Simulation summary

Crystal & Case & Method & Transition-state interatomic distance of the Si–Ge bond made in the reaction [Å] & d(Si–Si) at the TS (bond formed) [Å] & R(Si-Si) in the transition-state geometry, bond broken [Å] & ν$_{i}$(TS), lower bound [1/cm] \\
\hline
otherwise H-covered Si(001)-2×1 & reaction Si3H8(g) → Si2H5* + SiH3* (dissociative adsorption; Si2H5 goes to the Ge atom and SiH3 to the Si atom) at the two atoms of one dimer (bare Si and bare Ge), 2.36 nm² cell & r²SCAN+rVV10 & 3.32 & 2.87 & 2.44 & 116 \\